Computed values

In2ZnSeS3 (P1, #1) by r2SCAN+rVV10 → number of electrons in occupied 3d states per Zn atom 10, centroid of the occupied Zn 3d PDOS (E_VBM = 0) -6.15 eV, number of electrons in occupied 5s states per In atom 1.0, centroid of the occupied In 5s PDOS (E_VBM = 0) -6.16 eV, number of electrons in occupied 5p states per In atom 1.6, number of electrons in occupied 4p states per Se atom 4.6
RhInF6 (R-3, #148) by r2SCAN shifted to the HSE06 gap → direct absorption onset at α = 1 μm⁻¹ 4.18 eV, calculated E_onset − Eg 0.18 eV, direct absorption onset at α = 10 μm⁻¹ 4.38 eV, direct absorption coefficient at 589 nm 0.00 per μm, ideal solar conversion efficiency of a 0.5 micron thick PV cell without phonon-assisted absorption 0.0 %
LaCm3O4Br4 (Amm2, #38) by r2SCAN+rVV10 → number of electrons in occupied 5d states per La atom 1.2, centroid of the occupied La 5d PDOS (E_VBM = 0) -2.76 eV, number of electrons in occupied 4f states per La atom 0.2, centroid of the occupied La 4f PDOS (E_VBM = 0) -1.78 eV, Cm 6d PDOS per atom integrated over occupied states 1.2, ε_6d − E_VBM (Cm, occupied states) -2.76 eV
CrBaF4 (C2/m, #12) by r2SCAN+U → me* 0.70 m_e